{"formula": "Pb2As2O7", "sg": "C2/m", "xc": "HSE", "calculated minimum direct band gap [eV]": 3.66}